Simulation summary

We ran PET-OMat-S (machine-learned potential) on Ti₄HfGe₃ (titanium hafnium germanide) [I4/mcm] and found that its mean atomic volume is 17 Å3/atom.
When La₃Rh₄Ga₂ intermetallic [C2/m] is calculated with r2SCAN meta-GGA, the mean atomic volume is 21 Å3/atom.